Zn₃Au₂Y in #191; HISS; calculated band gap: 0.0 eV
gamma-InSe in R3m; rev-vdW-DF2; calculated band gap: 0.2 eV; vs observed: band gap = 1.25 eV (γ, single crystal, 298 K, PL peak energy, exfoliated multilayer flake about 20 nm thick, photoluminescence)
ScRbCs₂F₆ in #225; HSE06; calculated band gap: 8.8 eV
TiHf₄Sc in #38, (100) biaxial strain, ε = +1.2%; TM; calculated band gap: 0.0 eV
Sn₂ZrS₄Se₂ in #156, +3% [11-20] uniaxial strain, lateral dimensions fixed; optB88-vdW; calculated band gap: 0.6 eV
Pt2Ni2AgIrAl6 in I4mm; HSE06; calculated band gap: 0.0 eV
BaMg2Sb2 in Fddd; LC-ωPBE; calculated band gap: 4.8 eV
AlCu in #221, (001) biaxial strain, ε = +2.4%; HISS; calculated band gap: 0.0 eV; vs observed: unstrained AlCu (body-centered orthorhombic): band gap = 0 eV (metallic, no gap)
ordered In₀.₇₅Al₀.₂₅As in #25; r2SCAN+SOC; calculated band gap: 0.5 eV
AlAgTa in #129; r2SCAN; calculated band gap: 0.0 eV
TiSiC₂ in #115, ε_[100] = +0.8%, uniaxial; LDA; calculated band gap: 0.3 eV
SnPtLa in #187, (11-20) biaxial strain, ε = -3.6%; HSEsol; calculated band gap: 0.0 eV